CsCaP (P4/nmm) (+1% biaxial strain in the (001) plane) was studied in r2SCAN+D4, where its static k value equals 11.7.